Within harmonic transition-state theory on optB88-vdW//rev-vdW-DF2, H abstraction from CH3OH* forming CH3O* and H* on Ru(10-15) functionalized with 1.8 acac per nm² (1.69 nm² cell, acac: acetylacetonate) (remark: the same calculation in rev-vdW-DF2 missed its lab check on clean surfaces' barriers; the barrier may be too high, as the path starts above the reactants' lowest state; any barrier to entering the layer is left out) is found to have a log10 of the reaction probability per collision from the gas (300 °C, if the layer doesn't block it) of -0.2. dissociation of adsorbed Rh(hfac)(CO)2 into adsorbed Rh(CF3C(O)CC(CF3)O)(CO)2 and adsorbed H on Rh(111) carrying 10.2 preadsorbed Si atoms per nm² (1.57 nm² cell, hfac: hexafluoroacetylacetonate) was studied in harmonic transition-state theory on rev-vdW-DF2 (remark: this method missed its lab check on clean surfaces' barriers; the barrier may be too high, as the path starts above the reactants' lowest state; the surface itself rearranges; may be too fast, as any rise to the separated fragments isn't counted), where its log10 of the reaction probability per collision from the gas (300 °C) equals 0.0.